Calculated properties

| formula | space group | case | functional | remark | on-site force constant of Ni along the softest direction [eV/Å²] | on-site force constant of Ni along the intermediate principal axis [eV/Å²] | maximum principal value of the onsite force-constant tensor Φii of the nickel atom [eV/Å²] |
|---|---|---|---|---|---|---|---|
| AlN | - | Ni-for-Al substitution (NiAl), neutral, 3 unpaired electrons | PBEsol | - | 12.7 | 13.6 | 13.6 |
| 3C-SiC | F-43m | Ni on C's site, neutral | PBEsol | from a small supercell, whose images affect the defect strongly; the force constants are rough | 11.9 | 16.9 | 28.1 |